Crystal & Symmetry & Functional & Remark & Result \\
\hline
Au5Al & P4/mmm & DFT-HSE06 & doubtful: it relaxed to a cell whose proportions differ from the given one's by over 8% & density of states within about 0.2 eV of the Fermi energy 0.236 states/eV per atom \\
monoclinic BeSSeTeZn2 & Cm, monoclinic & r²SCAN+SOC & - & calculated energy gap 1.8 eV \\